First-principles data

CuAlO2 (cuprous aluminate) in I-42d, +0.8% biaxial strain in the (001) plane
functional: DFT (PBEsol)
calculated bandgap: 0.0 eV

ZrTiO4 (zirconium titanate) in P-4m2, at 8 GPa
functional: DFT (PBE)
cell volume per atom: 10 Å³ per atom

hcp Ru in P63/mmc
functional: DFT-LDA
average DOS within approximately ±0.2 eV of the Fermi level: 0.763 states/eV per atom
mean magnitude of the group velocity on the Fermi surface: 7.047 10⁵ m/s

WMo3O12 in Pm
functional: rVV10
m_e*: 0.96 m_e

Fe2PtNi in Cmmm, -1% uniaxial strain along [001]
functional: DFT (PBEsol)
total magnetic moment per atom: 1.6 μB per atom

Cr4ZnSnC2 in P-6m2
functional: SevenNet-l3i5 (machine-learned potential)
lowest zone-centre optic mode frequency (negative when imaginary): 50.96 cm^-1

WTaSe2Te2 in P-6m2
functional: rev-vdW-DF2
cell volume per atom: 24 Å³ per atom

NbMoS2Se2 in P3m1, +1.6% biaxial strain in the (0001) plane
functional: r2SCAN meta-GGA
average DOS within approximately ±0.2 eV of the Fermi level: 0.471 states/eV per atom

As2OTe2 in P4/nmm
functional: DFT (PBE)
cell volume per atom: 23 Å³ per atom

W2MoReTe8 in Pm, at 2 GPa
functional: PBE+D3(BJ)
first-shell Re bond distance (max.): 2.886 Å
relative volume change: -4.067 %

Sb7GaAs8 in Pm
functional: DFT-LDA
average DOS within approximately ±0.4 eV of the Fermi level: 0.282 states/eV per atom

Sb in Pm-3m, at 3 GPa
functional: DFT-LDA
calculated bandgap: 0.0 eV
observed: Sb (amorphous) at ambient pressure: band gap 0.1 eV

PdPtSe2 in P-3m1
functional: SevenNet-0 (machine-learned potential)
ΔE_f: -0.2 eV per atom

Hf2TiC3 in P-3m1
functional: PET-MAD-S 1.6 (machine-learned potential)
bulk modulus K: 222 GPa

Ag4Bi in Ccce, at 0.5 GPa
functional: r2SCAN+rVV10
average DOS within approximately ±0.2 eV of the Fermi level: 0.300 states/eV per atom

SiSn in P3m1
functional: PET-OMAD-S (machine-learned potential)
cell volume per atom: 27 Å³ per atom

H2CdO2 in P-3m1
functional: PBE+D3(BJ)
elastic constant C33: 56.91 GPa
elastic constant C44: 18.21 GPa

Zn2SSe in P3m1
functional: DFT (PBE)
calculated bandgap: 1.3 eV

MnFePtNi5 in P4/mmm, -0.5% biaxial strain in the (100) plane
functional: DFT (PBEsol)
length of lattice vector c: 7.077 Å
crystallographic density D_x: 10.89 g/cm3
mean nearest-neighbour (NN) spacing: 2.496 Å
shortest Ni–X distance (X in the first shell): 2.479 Å
first-shell Ni bond distance (max.): 2.565 Å
strain component in the direction normal to (100): 0.565 %

WVS2Se2 in P-6m2, -2% uniaxial strain along [1-100]
functional: PBE+D3(BJ)
cell volume per atom: 18 Å³ per atom

LaPdIn2 in Cmmm
functional: revPBE
ΔE_f: -0.6 eV per atom

BaSrZr2O6 in Cmmm
functional: LAK
calculated bandgap: 3.9 eV

Na2Al2SiSb in P4mm
functional: DFT (PBE)
cell volume per atom: 24 Å³ per atom

Ge2STe in Pm, +0.8% biaxial strain in the (001) plane
functional: DFT-LDA
remark: doubtful: the gap is so narrow that the bands may be crossed or inverted
calculated bandgap: 0.1 eV

Ni4GeSi3 in R3
functional: DFT (PBE)
ΔE_f: -0.3 eV per atom

Mo6CoPt in Pm-3
functional: MACE-MPA-0 (machine-learned potential)
polycrystalline longitudinal sound velocity: 5.784 km s⁻¹
v_t (polycrystal): 2.624 km s⁻¹
Debye characteristic temperature from elastic data: 355.3 K

Ba2TiPbO6 in Amm2
functional: r2SCAN meta-GGA
a-axis length: 8.159 Å
unit cell dimension b: 5.951 Å
length of lattice vector c: 6.013 Å
crystallographic density D_x: 7.119 g/cm3
mean nearest-neighbour (NN) spacing: 2.131 Å
shortest Ba–X distance (X in the first shell): 2.822 Å

Y10FeTl3 in P6_3/mmc
functional: DFT (PBE)
total magnetic moment per atom: 0.0 μB per atom

In2Ag3Ge2 in C2/m
functional: r2SCAN meta-GGA
average DOS within approximately ±0.2 eV of the Fermi level: 0.368 states/eV per atom

Fe5Co2Ni3 in P2/m, +2% uniaxial strain along [010]
functional: SCAN
average DOS within approximately ±0.2 eV of the Fermi level: 0.714 states/eV per atom
spin polarization P close to the Fermi level: -61.63 %
maximum spin magnetic moment on a single atom: 2.850 μB

Ba3Ti2SnO9 in Pmm2
functional: MACE-MPA-0 (machine-learned potential)
remark: without LO-TO splitting
top zone-centre optical mode: 673 cm^-1

In2AlAs2Sb in Imm2, -1% uniaxial strain along [001]
functional: DFT-LDA
remark: without LO-TO splitting
top zone-centre optical mode: 331 cm^-1